Simulation summary

crystal  system  method  remark  E$_F$ relative to the VB edge [eV]  m*$_e$,opt [m₀]  ω$_p$ (unscreened) [eV]
GaP (space group F-43m) doped with 3.9×10²⁰ cm⁻³ S occupying 1.56% of the P sublattice  periodically repeated neutral dopants, lattice constants fixed at the undoped r2SCAN values, no SOC  LAK on r2SCAN geometries  the same calculation in HSE06 missed its lab check; the sampled k-points may miss some valleys  2.372  0.402  1.15